Q: What does r²SCAN give for La2AuGa3Al4 (space group P-4m2)?
A: The volume-normalized absorption cross section of a small nanosphere in water (400–700 nm) is 12 μm²/μm³ and the volume-normalized absorption cross section of a small nanosphere in water (700–1350 nm) is 3.8 μm²/μm³.

Q: What does r²SCAN give for Y5NiGa2 (space group Pbam)?
A: The volume-normalized absorption cross section of a small nanosphere in water (400–700 nm) is 21 μm²/μm³ and the volume-normalized absorption cross section of a small nanosphere in water (700–1350 nm) is 5.9 μm²/μm³.

Q: What does r2SCAN+U give for YCu3O4 (space group Pm-3n)?
A: The volume-normalized absorption cross section of a small nanosphere in water (400–700 nm) is 3.2 μm²/μm³ and the volume-normalized absorption cross section of a small nanosphere in water (700–1350 nm) is 16 μm²/μm³.

Q: What does r²SCAN give for LaYAgAl (space group F-43m)?
A: The volume-normalized absorption cross section of a small nanosphere in water (400–700 nm) is 17 μm²/μm³ and the volume-normalized absorption cross section of a small nanosphere in water (700–1350 nm) is 6.0 μm²/μm³.

Task: estimate the r²SCAN result for Y7Rh2Te2 (space group Imm2).
Answer: volume-normalized absorption cross section of a small nanosphere in water (400–700 nm) 19 μm²/μm³ and volume-normalized absorption cross section of a small nanosphere in water (700–1350 nm) 7.0 μm²/μm³

Task: estimate the r²SCAN result for La2PdGa3Al4 (space group P-4m2).
Answer: volume-normalized absorption cross section of a small nanosphere in water (400–700 nm) 13 μm²/μm³ and volume-normalized absorption cross section of a small nanosphere in water (700–1350 nm) 3.8 μm²/μm³

Task: estimate the r²SCAN result for BaSrAuSi3 (space group Fmmm).
Answer: volume-normalized absorption cross section of a small nanosphere in water (400–700 nm) 11 μm²/μm³ and volume-normalized absorption cross section of a small nanosphere in water (700–1350 nm) 6.1 μm²/μm³

Q: What does r²SCAN give for Pt3Cu2Ga (space group Cmmm)?
A: The volume-normalized absorption cross section of a small nanosphere in water (400–700 nm) is 17 μm²/μm³ and the volume-normalized absorption cross section of a small nanosphere in water (700–1350 nm) is 5.4 μm²/μm³.

Q: What does r²SCAN give for Ca2NiAu3Ga4 (space group P-4m2)?
A: The volume-normalized absorption cross section of a small nanosphere in water (400–700 nm) is 24 μm²/μm³ and the volume-normalized absorption cross section of a small nanosphere in water (700–1350 nm) is 4.5 μm²/μm³.

Q: What does r²SCAN give for B11 TiAg (space group P4/nmm)?
A: The volume-normalized absorption cross section of a small nanosphere in water (400–700 nm) is 15 μm²/μm³ and the volume-normalized absorption cross section of a small nanosphere in water (700–1350 nm) is 4.1 μm²/μm³.

Q: What does r²SCAN give for Y3Cu4Ge2Si2 (space group Immm)?
A: The volume-normalized absorption cross section of a small nanosphere in water (400–700 nm) is 12 μm²/μm³ and the volume-normalized absorption cross section of a small nanosphere in water (700–1350 nm) is 5.0 μm²/μm³.

Task: estimate the r²SCAN result for ZrNiBC (space group P4/nmm).
Answer: volume-normalized absorption cross section of a small nanosphere in water (400–700 nm) 17 μm²/μm³ and volume-normalized absorption cross section of a small nanosphere in water (700–1350 nm) 6.3 μm²/μm³

Task: estimate the r²SCAN result for La2Ir2In (space group P4/mbm).
Answer: volume-normalized absorption cross section of a small nanosphere in water (400–700 nm) 14 μm²/μm³ and volume-normalized absorption cross section of a small nanosphere in water (700–1350 nm) 3.8 μm²/μm³

Task: estimate the r²SCAN result for BaPtIn3 (space group P4/nmm).
Answer: volume-normalized absorption cross section of a small nanosphere in water (400–700 nm) 19 μm²/μm³ and volume-normalized absorption cross section of a small nanosphere in water (700–1350 nm) 5.0 μm²/μm³

Task: estimate the r²SCAN result for Zr2Rh3Au (space group P-3m1).
Answer: volume-normalized absorption cross section of a small nanosphere in water (400–700 nm) 11 μm²/μm³ and volume-normalized absorption cross section of a small nanosphere in water (700–1350 nm) 4.6 μm²/μm³

Q: What does r²SCAN give for Ca3Zn2Ga4 (space group C2/m)?
A: The volume-normalized absorption cross section of a small nanosphere in water (400–700 nm) is 19 μm²/μm³ and the volume-normalized absorption cross section of a small nanosphere in water (700–1350 nm) is 5.2 μm²/μm³.